vdW-DF2 run on SiH3(NiPr2) adsorbed on bare Ir(111), coverage 0.98 per nm², intact (remark: the same calculation in r2SCAN+rVV10 missed its lab check; at best metastable, as a reacted form is lower in r2SCAN+rVV10) finished: adsorption energy (negative if bound) = -0.62 eV
RPA+rSE@PBEsol//r2SCAN+rVV10 run on EtOH adsorbed on bare α-quartz SiO2(0001), closed by siloxane bridges, molecular adsorption, coverage 0.70 nm⁻² (remark: not checked against measurements) finished: adsorption energy (negative if bound) = -0.27 eV